Computed values

[rev-vdW-DF2//r²SCAN+rVV10] (2×1) Si0.5Ge0.5(100) with one hydrogen atom chemisorbed on each atom of the surface dimers, etch step (*Si)2GeH2 → the surface without it + GeH2(g) (GeH2 leaving; once the site has reacted with 1 H2), at the Ge that starts bonded to H at 1.53, H at 1.54, Si at 2.39 and Si at 2.40 Å, whose 2.40 Å bond breaks, whose 2.39 Å bond breaks, 1.22 nm² cell (remark: r2SCAN+rVV10 missed its lab check on desorption; one random arrangement of the alloy): ΔEr (final state: separated products) = 3.85 eV
[PBEsol on r²SCAN geometries] VN [P-6m2], La migration by the vacancy mechanism, on V's site, paired with a vacancy of V (remark: not checked against measurements; a structure wasn't relaxed in its final electronic state; activation energies built on it missed their lab check): migration barrier within the (001) plane = 3.76 eV, upper bound on the 3D migration barrier = 4.02 eV, highest saddle-point energy for solute jumps, relative to the most stable solute–vacancy pair = 1.10 eV
[HSE06 on r²SCAN+rVV10 geometries] rock salt ZnO with La on 4.17% of the cation sites and compensating vacancies on 2.08% of the cation sites, stress-free, one quasi-random Zn45La2O48 cell (remark: not checked against measurements): VBM relative to wurtzite, aligned at the anions = 0.01 eV, CBM relative to wurtzite CBM (aligned at the anions) = 0.21 eV
[r²SCAN] amorphous In-Zn oxide (In:Zn = 1:5), Zn atom (bonded to 4 O; 3.86 Å from the defect) at an O vacancy holding one H (charge +1; as H on metal; the missing O was bonded to 4 Zn; nearest metals Zn at 1.9 Å, Zn at 1.9 Å, Zn at 2.1 Å, Zn at 2.6 Å and Zn at 3.2 Å) (remark: not checked against measurements; a learned potential made the glass; without the cell's charged background, about 0.2 eV higher per unit of positive charge; with the core hole its sign may differ): initial-state chemical shift of the Zn 1s binding energy from its mean in the defect-free film = 0.23 eV, initial-state Zn 1s core-level shift (CLS) from the same atom's binding energy in the pristine structure = 0.08 eV
[rev-vdW-DF2] clean (2 × 1) Si(001) surface, band of the symmetric Si-Cl stretch of Cl bonded to Si (mixed with the Ge-Si stretch of Si bonded to three Cl and Ge; one mode per cell) at the reacting site after the step SiHCl3(g) → SiCl3* + H* (at the two atoms of one dimer (bare Ge and bare Ge)), A_cell = 2.4 nm² (remark: the product may have lower forms): mean internuclear distance r of the bonds taking part in the stretch = 2.072 Å
[ωB97M-V//r²SCAN+rVV10] fluorinated wurtzite ZnO(10-10), with 11.9 F per nm², ligand transfer F* + SiI(CH3)3 → I* + SiF(CH3)3, which hands I to a top Zn atom (originally bonded to 4 F and 1 O), 1.34 nm² cell (remark: not checked against measurements; the surface is metastable, as it has a lower form): energy of the deepest minimum found relative to the separated reactants = -2.11 eV, E(separated products) − E(most strongly bound state found) = 0.80 eV
[r²SCAN+rVV10] low-cristobalite SiO2(101) (single-silanol coverage: 4.9 nm⁻²), band of the O-H stretch of OH bonded to Si (one mode per cell) at the reacting site before the step O-SiMe3* + MgCp2 → O-Mg(C5H5)* + Si(C5H5)Me3 (earlier: SiMe3(NMe2) binds at O-H and loses NMe2 as HNMe2), A_cell = 1.6 nm²: mean internuclear distance r of the bonds taking part in the stretch = 0.963 Å, Cartesian harmonic force constant k coupling the two atoms along their bond = 48.9 eV/Å²
[ωB97M-V/SMD//B3LYP-D4] neutral In–O bond hydrolysis in InCl2(H2O)–OIn(OH)2(H2O) (In2O3 cluster model) in water, hydrolysis pathway, in pure water, 3 extra water molecules treated explicitly (remark: this method missed its lab check; includes the metal's uptake of water; the metal may hold too few waters; forms with a further bridge, which can be much lower, were left out): ΔG of the reactant complex vs. separated reactants (25 °C) = -52.9 kJ/mol, Gibbs energy of activation Δ‡G from separated reactants (indium–oxygen bond cleavage, T = 25 °C) = -15.1 kJ/mol, ΔG of the product complex vs. separated reactants (25 °C) = -29.1 kJ/mol
[HSE06 ΔSCF on r²SCAN+rVV10 geometries] α-Al2O3 with a hydroxylated (0001) facet carrying terminal OH at 5.1 nm⁻² and bridged OH at 5.1 nm⁻², Si atom (in C4H13N2Si; bonded to H and 2 N, and to O of the surface) of the adsorbed product of the step O-H* + SiH(NMe2)3 → O-SiH(NMe2)2* + HNMe2, surface coverage 0.73 nm⁻² (remark: its lab check passed, but had no case like this; the product may have lower forms): Si 2p3/2 BE (vs. E_vac of the adsorbate-free surface, one-point calibration to experiment) = 106.63 eV
[rev-vdW-DF2] bare Mo(110), band of the rock of CH3 bonded to Al (mixed with the Al-C stretch of CH3 bonded to Al; the higher in wavenumber of 2 such; one mode per cell) at the reacting site after the step AlMe2(OiPr) → AlMe(OiPr)* + Me*, 1.1 nm² cell (remark: not checked against measurements; the product may have lower forms): IR intensity per cell with the field normal to the surface = 16 km/mol
[r²SCAN+rVV10 on rev-vdW-DF2 geometries] (0001) face of 4H-SiC fully covered with OH, one on each surface Si atom, ordered monolayer of the aminosilane C15H35NSi (O-H* + R-SiMe2(NMe2) → O-SiMe2R* + HNMe2, R = undecyl), molecular coverage 2.44 nm⁻², 1 per periodic cell (remark: this kind of calculation missed its lab check; on the hexagonally stacked one of this polytype's two terraces; such changes were mostly too negative; the uncoated slab has two close forms, which differ in work function): vacuum level shift ΔE_vac on coating, excluding band bending = -0.20 eV
[HISS] bixbyite In2O3 [Ia-3], Te_O defect, total magnetic moment 1 μB for q = +3 and 0 μB for q = +2, metastable configuration at q = +2 (remark: it has rearranged away from the named sites; one charge is never the lowest (negative U); from an extrapolated curve; such barriers missed their lab check, and real ones can be far lower): classical electron trapping barrier from configuration-coordinate potential energy curves, defect charge +3 before capture = 0.02 eV